PBEsol predicts that hexagonal WSi2 in P6222 has a bulk modulus K of 235 GPa. Measurements on WSi2 (I4/mmm) find a bulk modulus of 222 GPa.
r2SCAN gives orthorhombic Ca3MgS2O2 in Cmmm a bulk modulus K of 76 GPa.